DFT results

| Crystal | Symmetry | Method | Transverse speed of sound in a polycrystal [km/s] | Elastic Debye temperature [K] |
|---|---|---|---|---|
| Ga₂MgTe₃Se | P1, No. 1 | PBEsol | 1.799 | 192.2 |